Crystal	Case	Functional	Remark	Result
glassy SiO₂	one HCl molecule, lowest-energy interstitial site of one cell, centre 3.03 Å from the nearest pristine host atom, shortest contact with the host H···O 1.90 Å, static configuration	r2SCAN+rVV10	a learned potential made the glass	sum of the net Bader charges of the molecule's atoms -0.01 e; intramolecular bond distance 1.295 Å; largest shift in position of a host atom 0.09 Å; energy cost of deforming the glass 0.04 eV
amorphous carbon-doped silicon oxide (SiCOH) with a methyl/Si molar ratio of one third (represented by Si₃₀C₁₀O₅₅H₃₀)	one NH3 molecule, saddle point at a single cell's diffusion bottleneck, whose center is 1.92 Å from the closest atom of the guest-free glass, closest contact d(N–H) = 2.20 Å	r2SCAN+rVV10	the glass is a bond-switching model	sum of the net Bader charges of the molecule's atoms 0.02 e; largest bond distance within the molecule 1.019 Å; largest shift in position of a host atom 0.60 Å; energy cost of deforming the glass 0.07 eV
amorphous HfSiO4	one triplet O2 molecule, at one cell's bottleneck, in a ring of 2 Hf, 6 Si and 8 O atoms, centred 1.45 Å from the nearest atom of the undisturbed glass, closest contact O to O 2.42 Å, at the transition state	r2SCAN+rVV10	a learned potential made the glass; bonds of the glass change; the search can miss sites where the gas takes an electron or reacts	sum of the net Bader charges of the molecule's atoms -0.04 e; ratio of the molecule's spin magnetic moment to its gas-phase value 0.98; intramolecular bond distance 1.228 Å; largest shift in position of a host atom 1.23 Å; energy cost of deforming the glass 0.50 eV; deformation energy E_def remaining after guest removal 0.26 eV
glassy Si₃N₄	one H2 molecule, saddle point at a single cell's diffusion bottleneck, whose center is 1.76 Å from the closest atom of the guest-free glass, closest contact d(H–N) = 1.89 Å	r2SCAN+rVV10	a learned potential made the glass; for the intact gas, which may also react with the glass; the gas reacts beyond the saddle	sum of the net Bader charges of the molecule's atoms -0.09 e; intramolecular bond distance 0.745 Å; largest shift in position of a host atom 0.30 Å; energy cost of deforming the glass 0.44 eV
amorphous porous organosilicate (SiCOH) with a 2:3 molar ratio of methyl groups to silicon (Si₂₇C₁₈O₄₅H₅₄ structural model)	one triplet O2 molecule, saddle point at a single cell's diffusion bottleneck, whose center is 2.66 Å from the closest atom of the guest-free glass, closest contact d(O–H) = 2.69 Å	r2SCAN+rVV10	the glass is a bond-switching model; the search can miss sites where the gas takes an electron or reacts; the top is approximate, as no saddle converged	sum of the net Bader charges of the molecule's atoms -0.01 e; ratio of the molecule's spin magnetic moment to its gas-phase value 1; intramolecular bond distance 1.224 Å; largest shift in position of a host atom 0.19 Å; energy cost of deforming the glass 0.00 eV
FSG (SiOF) with 7 at.% F (modeled as Si₃₆F₈O₆₈)	one H2O molecule, lowest-energy interstitial site of one cell, centre 2.85 Å from the nearest pristine host atom, shortest contact with the host H···F 1.93 Å, static configuration	r2SCAN+rVV10	the glass is a bond-switching model	sum of the net Bader charges of the molecule's atoms 0.00 e; largest bond distance within the molecule 0.968 Å; largest shift in position of a host atom 0.18 Å; energy cost of deforming the glass 0.08 eV
Si₂₈B₆P₄O₇₅ model of BPSG with three B and two P for every 14 Si	one triplet O2 molecule, at one cell's bottleneck, in a ring of 7 Si, 1 B, 3 P and 11 O atoms, centred 2.42 Å from the nearest atom of the undisturbed glass, closest contact O to O 2.57 Å, at the transition state	r2SCAN+rVV10	the glass is a bond-switching model; the search can miss sites where the gas takes an electron or reacts	sum of the net Bader charges of the molecule's atoms -0.03 e; ratio of the molecule's spin magnetic moment to its gas-phase value 0.98; intramolecular bond distance 1.224 Å; largest shift in position of a host atom 0.44 Å; energy cost of deforming the glass 0.20 eV
SiO₂ (amorphous, Si:OH = 6:1, model formula Si₃₆O₇₅H₆)	one NH3 molecule, at the transition state in the bottleneck of one simulation cell, within a ring of 9 Si and 9 O, centered 1.73 Å from the nearest atom of the unperturbed glass, shortest contact H···O 1.88 Å	r2SCAN+rVV10	the glass is a bond-switching model	sum of the net Bader charges of the molecule's atoms 0.06 e; largest bond distance within the molecule 1.026 Å; largest shift in position of a host atom 2.00 Å; energy cost of deforming the glass 2.27 eV; deformation energy E_def remaining after guest removal 0.12 eV
amorphous hydrogenated silicon carbonitride (a-SiCN:H) containing 39 at.% hydrogen (Si₃₆N₂₂C₂₈H₅₄ model)	one HCl molecule, saddle point at one cell's diffusion bottleneck, centred 1.8 Å from the closest atom of the pristine glass, with a shortest contact of 1.83 Å (H–H)	r2SCAN+rVV10	the glass is a bond-switching model; for the intact gas, which may also react with the glass; what the saddle joins is unconfirmed; the top is approximate, as no saddle converged	sum of the net Bader charges of the molecule's atoms -0.03 e; intramolecular bond distance 1.297 Å; largest shift in position of a host atom 1.34 Å; energy cost of deforming the glass 0.30 eV
amorphous SiOCN with 11% H (modelled as Si40O40N18C10H14)	one HF molecule, at one cell's lowest site, centred 2.18 Å from the nearest atom of the undisturbed glass, closest contact H to O 1.50 Å, at rest	r2SCAN+rVV10	the glass is a bond-switching model; for the intact gas, which may also react with the glass	sum of the net Bader charges of the molecule's atoms -0.06 e; intramolecular bond distance 0.979 Å; largest shift in position of a host atom 0.26 Å; energy cost of deforming the glass 0.10 eV
amorphous hydrogenated carbon (a-C:H) containing 36 at.% hydrogen (C₉₆H₅₄ model)	one triplet O2 molecule, lowest-energy interstitial site of one cell, centre 2.33 Å from the nearest pristine host atom, shortest contact with the host O···H 2.41 Å, static configuration	r2SCAN+rVV10	the glass is a bond-switching model; the search can miss sites where the gas takes an electron or reacts	sum of the net Bader charges of the molecule's atoms -0.11 e; ratio of the molecule's spin magnetic moment to its gas-phase value 0.95; intramolecular bond distance 1.233 Å; largest shift in position of a host atom 0.12 Å; energy cost of deforming the glass 0.01 eV
phosphosilicate glass (PSG) with P:Si = 1:8 (Si₃₂P₄O₇₄ model)	one N2 molecule, lowest-energy interstitial site of one cell, centre 2.99 Å from the nearest pristine host atom, shortest contact with the host N···O 2.92 Å, static configuration	r2SCAN+rVV10	the glass is a bond-switching model	sum of the net Bader charges of the molecule's atoms -0.01 e; intramolecular bond distance 1.113 Å; largest shift in position of a host atom 0.18 Å; energy cost of deforming the glass 0.00 eV
H₁₂Si₁₀₈ model of a-Si:H with 10% H	one triplet O2 molecule, lowest-energy interstitial site of one cell, centre 2.51 Å from the nearest pristine host atom, shortest contact with the host O···H 2.53 Å, static configuration	r2SCAN+rVV10	a learned potential made the glass; the search can miss sites where the gas takes an electron or reacts; for the intact gas, which may also react with the glass; another electronic state may be lower	sum of the net Bader charges of the molecule's atoms -0.09 e; ratio of the molecule's spin magnetic moment to its gas-phase value 0.97; intramolecular bond distance 1.230 Å; largest shift in position of a host atom 0.11 Å; energy cost of deforming the glass 0.01 eV
carbon-doped oxide (SiCOH) with one CH3 per Si (amorphous Si₂₂C₂₂O₃₃H₆₆ model)	one HF molecule, saddle point at one cell's diffusion bottleneck, centred 1.59 Å from the closest atom of the pristine glass, with a shortest contact of 1.98 Å (H–H)	r2SCAN+rVV10	the glass is a bond-switching model	sum of the net Bader charges of the molecule's atoms -0.03 e; intramolecular bond distance 0.936 Å; largest shift in position of a host atom 1.23 Å; energy cost of deforming the glass 0.23 eV
amorphous Al2O3	one N2 molecule, at one cell's bottleneck, centred 1.65 Å from the nearest atom of the undisturbed glass, closest contact N to Al 1.89 Å, at the transition state	r2SCAN+rVV10	a learned potential made the glass; bonds of the glass change; for the intact gas, which may also react with the glass; the gas only turns or shifts at the saddle; the gas is partly an ion, which semilocal DFT favours; a lower path may be missing	sum of the net Bader charges of the molecule's atoms -0.32 e; intramolecular bond distance 1.110 Å; largest shift in position of a host atom 0.80 Å; energy cost of deforming the glass 2.78 eV; deformation energy E_def remaining after guest removal 0.34 eV
amorphous hydrogenated silicon carbonitride (a-SiCN:H) containing 21 at.% hydrogen (Si₄₆N₃₂C₂₆H₂₈ model)	one HF molecule, lowest-energy interstitial site of one cell, centre 2.07 Å from the nearest pristine host atom, shortest contact with the host H···N 1.44 Å, static configuration	r2SCAN+rVV10	the glass is a bond-switching model; for the intact gas, which may also react with the glass	sum of the net Bader charges of the molecule's atoms -0.13 e; intramolecular bond distance 1.046 Å; largest shift in position of a host atom 0.10 Å; energy cost of deforming the glass 0.10 eV